Simulation summary

HSE06 run on tetragonal AgCu4Zn5 intermetallic (P4/mmm), (110) face, 6.0 Å thick film (remark: doubtful: it includes the strain energy of another functional's geometry) finished: surface energy = 1.19 J/m²
r2SCAN run on rhombohedral MnPt2Al4 intermetallic (R-3m), (10-11) face, 10.8 Å thick film (remark: doubtful) finished: surface energy = 1.83 J/m²
HSE06 run on orthorhombic AgAu2Ca2In3Y (Amm2), (010) face, 6.8 Å thick film (remark: doubtful: it includes the strain energy of another functional's geometry) finished: surface energy = 0.95 J/m²
HSE06 run on monoclinic CdCu2Se3SiTe (Cm), (010) face, 12.3 Å thick film finished: surface energy = 0.40 J/m²
PET-OMat-S (machine-learned potential) run on hexagonal Br2INa (P6_3/mmc), (11-20) face, 11.5 Å thick film finished: surface energy = 0.07 J/m²
PBEsol run on tetragonal MnFe3 intermetallic (P4/mmm), (110) face, 7.8 Å thick film finished: surface energy = 3.05 J/m²
MACE-MPA-0 (machine-learned potential) run on Y5S6 (C2/m), (010) surface, 17.3 Å film finished: surface energy = 1.24 J/m²
PET-OMAD-S (machine-learned potential) run on TaWAu (P4/nmm), (100) surface, 8.2 Å film finished: surface energy = 2.74 J/m²
r²SCAN+rVV10 run on Sc5Si3 (I4/mcm), (101) surface, 7.1 Å film finished: surface energy = 1.53 J/m²
r2SCAN run on tetragonal FeCoPt4Ni2 intermetallic (I4/mmm), (100) face, 7.6 Å thick film (remark: doubtful: it includes the strain energy of another functional's geometry) finished: surface energy = 2.29 J/m²
PBEsol run on hexagonal BaAgBi intermetallic (P6_3/mmc), (11-20) face, 7.4 Å thick film finished: surface energy = 0.71 J/m²
r²SCAN+rVV10 run on cubic rubidium ruthenium iodide Rb2RuI6 (Fm-3m), (111) face, 6.4 Å thick film (remark: doubtful: it includes the strain energy of another functional's geometry) finished: surface energy = 0.14 J/m²
r²SCAN+rVV10+SOC run on orthorhombic InLaPo2 (Amm2), (010) face, 8.9 Å thick film (remark: doubtful: it includes the strain energy of another functional's geometry) finished: surface energy = 0.66 J/m²
LDA run on monoclinic cadmium arsenide CdAs2 (P2_1/c), (010) face, 8.0 Å thick film (remark: doubtful: it includes the strain energy of another functional's geometry) finished: surface energy = 0.52 J/m²
PBEsol run on orthorhombic N2STi2 (Cmc2_1), (010) face, 5.9 Å thick film finished: surface energy = 1.25 J/m²
HSE06 run on CaMgCu (P4/nmm), (100) surface, 12.7 Å film (remark: doubtful: it includes the strain energy of another functional's geometry) finished: surface energy = 0.74 J/m²